1. Sn₂Ge₂SSe₃ (space group No. 6), two-dimensional structure, 1 layer thick: rev-vdW-DF2 average nearest-neighbor distance ⟨dNN⟩ 2.592 Å, vertical height h between the lowest and highest atoms 8.304 Å, unit-cell edge length a 4.021 Å, b-axis lattice constant 4.370 Å
2. FeB-type YNi (space group No. 62), (001) surface, slab thickness = 5.4 Å: GGA-PBEsol vacuum work function 3.0 eV
3. HfSSe (space group No. 11): HSE06@PBE calculated largest energy gap near the Fermi level 1.525 eV, calculated E_gap (HOMO-LUMO) 1.525 eV
4. Li2FeCl4 (space group Cmmm): GGA-PBE (remark: doubtful) N(E) within ~0.4 eV of EF 0.490 states/eV per atom, spin polarisation near the Fermi level -100 %